CoIr2 (space group R-3m)
functional: r2SCAN
remark: the magnetic order is undecided
magnetic moment: 0.7 μB/atom